{"compound": "CdZnSeTe", "space_group": "P3m1", "method": "r2SCAN", "heat of formation [eV per atom]": -0.63}
{"compound": "Y₃Cu₂PdIn₃", "space_group": "P-62m", "method": "HISS", "calculated band-gap energy [eV]": 0.00}
{"compound": "Cu₂AlBiO₆", "space_group": "R3", "method": "OFR2", "D(E) averaged from about 0.2 eV below to about 0.2 eV above EF [states/eV per atom]": 0.529, "DOS spin polarization near EF [%]": -97.31, "highest spin moment of any atom [μ_B]": 0.640}
{"compound": "Hf₃NbPd₂", "space_group": "P4mm", "method": "LDA", "remark": "doubtful: the result may owe much to the strain of another method's geometry", "D(E) averaged from about 0.2 eV below to about 0.2 eV above EF [states/eV per atom]": 0.646}